At the r2SCAN level, In on V's site in VN [P-6m2] (rich limits set by the pure elements or spontaneous vacancies, ignoring other compounds) (remark: not checked against measurements; a structure wasn't relaxed in its final electronic state) shows a dissolution energy of In from bulk In (V-rich) of 6.81 eV and a dissolution energy of In from bulk In (N-rich) of 4.10 eV.